First-principles data

DFT (PBEsol) run on lutetium-doped HfO2 in the polar Pca2_1 phase, Lu on 6.25% of cation sites with compensating V_O on 1.56% of O sites, (111) film, -2% biaxial strain, Hf30Lu2O63 SQS cell, single domain, axis 1 = long axis, axis 3 ∥ P (fluorite reference) (remark: not checked against measurements) finished: d33,f (clamped film, out-of-plane) = -2.56 pm/V